Calculated properties

We ran GGA-PBEsol on the band of the torsion of OH bonded to Zr (one mode per cell) at the reacting site before the step Zr-O-H* + HfCl4 → Zr-O-HfCl3* + HCl (earlier: ZrCl4 binds at O-H and loses Cl as HCl, then H2O replaces the grafted group's Cl with OH, releasing HCl (three times)) on α-cristobalite SiO2(101) surface with 4.9 single silanol groups per nm² (cell area 1.6 nm²) (remark: not checked against measurements; less sure, as it couples to atoms that were held) and found that its out-of-plane IR intensity per cell is 8.8 km/mol.

When the band of the Hf-O stretch of OH bonded to Hf (one mode per cell) at the reacting site before the step O-H* + Si(nPr)Cl3 → O-Si(nPr)Cl2* + HCl on hydroxylated monoclinic HfO2(-111), with 2.3 terminal OH and 2.3 bridging OH per nm² (1.3 nm² cell) is calculated with rev-vdW-DF2 (remark: not checked against measurements; less sure, as it couples to atoms that were held), the out-of-plane IR intensity per cell is 25 km/mol.

When the band of the symmetric Mo-O stretch of O bonded to Mo (one mode per cell) at the reacting site after the step Ge-H* + MoO2Cl2 → Ge-MoO2Cl* + HCl on Ge(111), with one H on each top Ge atom (1.2 nm² cell) is calculated with rev-vdW-DF2 (remark: not checked against measurements; the product may have lower forms), the out-of-plane IR intensity per cell is 21 km/mol.

We ran rev-vdW-DF2 on the band of the antisymmetric N-H stretch of weakly hydrogen-bonded NH2 bonded to Si (one mode per cell) at the reacting site before the step N-H* + B2H6 → N-B2H5* + H2 on β-Si3N4(0001) covered with NH2 (6.0 nm⁻²) and NH (6.0 nm⁻²) (cell area 1.5 nm²) (remark: not checked against measurements) and found that its out-of-plane IR intensity per cell is 3.7 km/mol.

When the band of the rock of PH2 bonded to Ge (one mode per cell) at the reacting site after the step PH3(g) → PH2* + H* (at two bonded surface atoms (bare Ge and bare Ge)) on otherwise H-terminated Si(110) (cell area 1.3 nm²) is calculated with GGA-PBEsol (remark: not checked against measurements; the product may have lower forms), the out-of-plane IR intensity per cell is 0.0 km/mol.

We ran rev-vdW-DF2 on the band of the bend of CH bonded to two C and Ru (the 6th highest in wavenumber of 6 such; 3 modes per cell) at the reacting site after the step RuCp2 → Ru(C5H5)* + C5H5* on Ir(111) with no preadsorbed species (cell area 1.0 nm²) (remark: not checked against measurements; the product may have lower forms) and found that its out-of-plane IR intensity per cell is 24 km/mol.

We ran GGA-PBEsol on the band of the antisymmetric Si-O stretch of O bonded to C and Si (one mode per cell) at the reacting site after the step O-H* + SiPh(OMe)3 → O-SiPh(OMe)2* + MeOH on hydroxylated α-Al2O3(0001) surface with 15.3 bridging OH groups per nm² (cell area 1.4 nm²) (remark: not checked against measurements; the product may have lower forms; rough, from few k-points) and found that its in-plane IR intensity per cell (x + y) is 480 km/mol.

We ran GGA-PBEsol on the band of the skeletal bend at N bonded to two C and two Ru (mixed with the rock of CH3 bonded to N; symmetric Ru-N stretch of N bonded to two C and two Ru; the highest in wavenumber of 3 such; one mode per cell) at the reacting site before the step NMe2* + H* → HNMe2 (earlier: HNMe2 dissociates at a bond to H) on Ru(0001) with no preadsorbed species (cell area 1.0 nm²) (remark: not checked against measurements) and found that its out-of-plane IR intensity per cell is 0.2 km/mol.

When the band of the antisymmetric C-H stretch of CH3 bonded to C (the higher in wavenumber of 2 such; one mode per cell) at the reacting site after the step EtSH → SEt* + H* (EtSH dissociates at a bond to H) on Cu(111) with no preadsorbed species (cell area 0.9 nm²) is calculated with r²SCAN+rVV10 (remark: not checked against measurements; the product may have lower forms), the out-of-plane IR intensity per cell is 1.1 km/mol.

When the band of the Mo-O stretch of O bonded to Mo and Zr (one mode per cell) at the reacting site after the step O-H* + MoO2Cl2 → O-MoO2Cl* + HCl on hydroxylated monoclinic ZrO2(001) (bridging OH density 7.5 nm⁻²) (cell area 1.1 nm²) is calculated with GGA-PBEsol (remark: not checked against measurements; the product may have lower forms; rough, from few k-points), the in-plane IR intensity per cell (x + y) is 430 km/mol.

We ran rev-vdW-DF2 on the band of the C-H stretch of CH3 bonded to N (mixed with the antisymmetric C-H stretch of CH3 bonded to N; the higher in wavenumber of 2 such; 2 modes per cell) at the reacting site after the step SiMe3(NMe2) → SiMe3* + NMe2* on Al(111) with no preadsorbed species (cell area 1.1 nm²) (remark: not checked against measurements; the product may have lower forms) and found that its out-of-plane IR intensity per cell is 34 km/mol.

We ran r²SCAN+rVV10 on the band of the Al-N stretch of NH2 bonded to Al (mixed with the motion of the slab's own bonds; 5 modes per cell) at the reacting site before the step N-H* + N-Hf(NH2)3* → (N)2Hf(NH2)2* + NH3 (earlier: HfCl4 binds at N-H and loses Cl as HCl, then NH3 replaces the grafted group's Cl with NH2, releasing HCl (three times)) on AlN(10-10) fully covered with Al–NH2 and N–H groups (one adsorbate per top-layer Al or N) (cell area 0.9 nm²) (remark: not checked against measurements) and found that its out-of-plane IR intensity per cell is 88 km/mol.

When the band of the C-H stretch of CH3 bonded to N (mixed with the symmetric C-H stretch of CH3 bonded to Si; the higher in wavenumber of 2 such; one mode per cell) at the reacting site after the step SiMe3(NMe2) → SiMe3* + NMe2* on W(110), with half a layer of O in threefold hollows (2×1) (1.1 nm² cell) is calculated with r²SCAN+rVV10 (remark: not checked against measurements; the product may have lower forms), the out-of-plane IR intensity per cell is 15 km/mol.

We ran r²SCAN+rVV10 on the band of the S-C stretch of CH2 bonded to C and S (one mode per cell) at the reacting site after the step EtSH → SEt* + H* (EtSH dissociates at a bond to H) on bare Co(0001) (0.8 nm² cell) (remark: not checked against measurements; the product may have lower forms) and found that its out-of-plane IR intensity per cell is 0.2 km/mol.

We ran GGA-PBEsol on the band of the symmetric C-H stretch of CH3 bonded to Al (2 modes per cell) at the reacting site after the step O-H* + AlMe3 → O-AlMe2* + CH4 on amorphous InGaZnO4 slab bearing 6.9 OH per square nanometer of surface (cell area 1.2 nm²) (remark: not checked against measurements; one small patch, and a learned potential made the glass; the product may have lower forms; rough, from few k-points) and found that its in-plane IR intensity per cell (x + y) is 66 km/mol.

When the band of the antisymmetric Ga-O stretch of OH bonded to two Ga (mixed with the Ga-O stretch of OH bonded to Ga; 8 modes per cell) on hydroxylated (010)-oriented β-Ga2O3 surface with 5.8 × 10¹⁴ terminal and 5.8 × 10¹⁴ bridging OH per cm² (cell area 1.4 nm²) is calculated with GGA-PBEsol (remark: not checked against measurements; less sure, as it couples to atoms that were held), the out-of-plane IR intensity per cell is 14 km/mol.

We ran r²SCAN+rVV10 on the band of the O-C stretch of CH2 bonded to two Mo and O (one mode per cell) at the reacting site after the step OMe* → H2C=O* + H* (earlier: OMe is adsorbed alone) on bare Mo(110) (1.1 nm² cell) (remark: not checked against measurements; the product may have lower forms) and found that its out-of-plane IR intensity per cell is 0.3 km/mol.